First-principles data

As3BIn3Sb (No. 160) by PET-OMat-S (machine-learned potential) → Hill-averaged shear modulus GH 28.45 GPa, Young's modulus (Voigt–Reuss–Hill average) 72.61 GPa, C11 90.70 GPa, C12 33.03 GPa, C13 30.77 GPa, C33 118.7 GPa